Q: What does r2SCAN meta-GGA give for Ca2MnV3O6 (C2/m)?
A: The shear modulus is 87 GPa and the Young's modulus is 221 GPa.

Task: estimate the r²SCAN+rVV10 result for B13As3 (P1).
Answer: shear modulus 157 GPa and Young's modulus 361 GPa

Q: What does r2SCAN meta-GGA give for the tantalum iron carbide Ta2Fe6C (I4/mmm)?
A: The shear modulus is 83 GPa and the Young's modulus is 219 GPa.

Q: What does r²SCAN+rVV10 give for B24C3O2 (Cm)?
A: The shear modulus is 213 GPa and the Young's modulus is 495 GPa.

Q: What does r2SCAN meta-GGA give for the yttrium ruthenium oxide YRuO4 (P2/c)?
A: The shear modulus is 71 GPa and the Young's modulus is 183 GPa.

Q: What does r2SCAN meta-GGA give for the lithium iron copper arsenide Li2FeCuAs2 (R3m)?
A: The shear modulus is 35 GPa and the Young's modulus is 89 GPa.

Q: What does r2SCAN meta-GGA give for CoBe3O (P-4m2)?
A: The shear modulus is 73.5 GPa and the Young's modulus is 191 GPa.

Task: estimate the r2SCAN meta-GGA result for the titanium manganese arsenide TiMnAs (P-62m).
Answer: shear modulus 81 GPa and Young's modulus 199 GPa

Task: estimate the r2SCAN meta-GGA result for the Mn-Co compound MnCo (Imma).
Answer: shear modulus 84 GPa and Young's modulus 210 GPa

Task: estimate the r2SCAN meta-GGA result for the strontium osmium oxide Sr2Os2O7 (Fd-3m).
Answer: shear modulus 92 GPa and Young's modulus 234 GPa

Task: estimate the r²SCAN+U result for the iron chromium oxide Fe2CrO6 (R3m).
Answer: shear modulus 38 GPa and Young's modulus 102 GPa

Task: estimate the r2SCAN meta-GGA result for K3CS3Cl (R-3c).
Answer: shear modulus 8 GPa and Young's modulus 20 GPa

Q: What does r²SCAN+U give for LiCuMnGeO4 (I-4)?
A: The shear modulus is 31 GPa and the Young's modulus is 84 GPa.

Task: estimate the r2SCAN meta-GGA result for the iron boride FeB4 (Pnnm).
Answer: shear modulus 206 GPa and Young's modulus 498 GPa

Task: estimate the DFT (PBEsol) result for CsMoO3F (P-421m).
Answer: shear modulus 22 GPa and Young's modulus 56 GPa

Task: estimate the r2SCAN meta-GGA result for the tantalum manganese boride Ta2MnB2 (P4/mbm).
Answer: shear modulus 205 GPa and Young's modulus 485 GPa

Task: estimate the r2SCAN meta-GGA result for CaMnSiO5 (C2/c).
Answer: shear modulus 73 GPa and Young's modulus 189 GPa

Q: What does r2SCAN meta-GGA give for the manganese aluminum carbide Mn3AlC2 (P63/mmc)?
A: The shear modulus is 118 GPa and the Young's modulus is 289 GPa.

Task: estimate the r2SCAN meta-GGA result for Mn5SiO12 (Cmmm).
Answer: shear modulus 134 GPa and Young's modulus 345 GPa

Q: What does r2SCAN meta-GGA give for the cesium magnesium iron hydride CsMgFeH7 (C2)?
A: The shear modulus is 17 GPa and the Young's modulus is 44 GPa.

Q: What does r2SCAN meta-GGA give for Cu8Si (Fm-3m)?
A: The shear modulus is 56 GPa and the Young's modulus is 150 GPa.

Q: What does r²SCAN+rVV10 give for the cesium mercury sulfide Cs2HgS2 (Pbam)?
A: The shear modulus is 8 GPa and the Young's modulus is 21 GPa.

Q: What does r2SCAN meta-GGA give for the Cu-Zn-Sn compound CuZnSn (F-43m)?
A: The shear modulus is 32 GPa and the Young's modulus is 86 GPa.

Q: What does r2SCAN meta-GGA give for Na10Ni7Al12O36 (C2)?
A: The shear modulus is 57 GPa and the Young's modulus is 144 GPa.

Task: estimate the DFT (PBEsol) result for the magnesium nickel aluminum oxide Mg15Ni7Al8O15 (P4/mmm).
Answer: shear modulus 108 GPa and Young's modulus 264 GPa

Q: What does r²SCAN+U give for the manganese iron ruthenium oxide Mn2FeRuO6 (R3)?
A: The shear modulus is 68 GPa and the Young's modulus is 180 GPa.

Task: estimate the r2SCAN meta-GGA result for the potassium manganese hydride KMn2H5 (Cmmm).
Answer: shear modulus 30 GPa and Young's modulus 72 GPa

Task: estimate the r²SCAN+U result for Cr2SbO6 (P42/mnm).
Answer: shear modulus 114 GPa and Young's modulus 293 GPa

Task: estimate the r²SCAN+rVV10 result for Bi2PoTe2 (P21/m).
Answer: shear modulus 19 GPa and Young's modulus 47 GPa

Q: What does r2SCAN meta-GGA give for the palladium vanadium sulfide PdV2S4 (C2/m)?
A: The shear modulus is 33 GPa and the Young's modulus is 89 GPa.

Q: What does r2SCAN meta-GGA give for Zn2PN3 (P63mc)?
A: The shear modulus is 94 GPa and the Young's modulus is 241 GPa.

Task: estimate the r2SCAN meta-GGA result for KLiMn5Cu2As5 (P-4m2).
Answer: shear modulus 25 GPa and Young's modulus 63 GPa